Simulation summary

crystal	symmetry	theory	result
lead magnesium cadmium fluoride (PbMgCd2F8)	P2/m, #10	r²SCAN	electron effective mass for density of states calculations 0.95 m₀; N_C (300 K) 2.3e+19 per cm³; gap to the next-higher conduction band 1.96 eV; effective mass of holes 1.6 m₀; m_dh* 2.4 m₀; valence-band effective DOS at 300 K 9.5e+19 per cm³
barium iron niobium oxide (BaFe2Nb2O9)	Fmm2, #42	r²SCAN+U	electron effective mass for density of states calculations 6.4 m₀; N_C (300 K) 4e+20 per cm³; separation between the lowest conduction band and the next one of the same spin 0.18 eV; effective mass of holes 2.9 m₀; m_dh* 5.0 m₀; valence-band effective DOS at 300 K 2.8e+20 per cm³
strontium gadolinium cobalt oxide (SrGdCoO4)	I4mm, #107	r²SCAN+U	electron effective mass for density of states calculations 2.6 m₀; N_C (300 K) 1e+20 per cm³; separation between the lowest conduction band and the next one of the same spin 0.17 eV; effective mass of holes 4.5 m₀; m_dh* 4.9 m₀; valence-band effective DOS at 300 K 2.7e+20 per cm³
cesium potassium thallium bromide (Cs2KTl3Br6)	C2/m, #12	r²SCAN+rVV10	electron effective mass for density of states calculations 1.3 m₀; N_C (300 K) 3.6e+19 per cm³; gap to the next-higher conduction band 0.18 eV; effective mass of holes 2.0 m₀; m_dh* 3.8 m₀; valence-band effective DOS at 300 K 1.8e+20 per cm³
potassium neodymium erbium oxide (K3Nd2ErO6)	C2/m, #12	r²SCAN	electron effective mass for density of states calculations 1.4 m₀; N_C (300 K) 4e+19 per cm³; gap to the next-higher conduction band 0.65 eV; effective mass of holes 3.6 m₀; m_dh* 6.8 m₀; valence-band effective DOS at 300 K 4.4e+20 per cm³
Sr2CaTi3O9	P4/mmm	r²SCAN	electron effective mass for density of states calculations 2.2 m₀; N_C (300 K) 7.9e+19 per cm³; gap to the next-higher conduction band 0.00 eV; effective mass of holes 1.9 m₀; m_dh* 5.2 m₀; valence-band effective DOS at 300 K 3e+20 per cm³
Ba2UCmO6	Fm-3m, #225	r²SCAN+U	electron effective mass for density of states calculations 6.6 m₀; N_C (300 K) 4.3e+20 per cm³; separation between the lowest conduction band and the next one of the same spin 0.00 eV; spin splitting between the conduction band edges 0.22 eV; effective mass of holes 45 m₀; m_dh* 30 m₀
rubidium lithium cerium iodide (Rb2LiCeI6)	Fm-3m, #225	r²SCAN+U	electron effective mass for density of states calculations 15 m₀; N_C (300 K) 1.5e+21 per cm³; separation between the lowest conduction band and the next one of the same spin 0.00 eV; spin splitting between the conduction band edges 0.91 eV; m_dh* 20 m₀; valence-band effective DOS at 300 K 2.2e+21 per cm³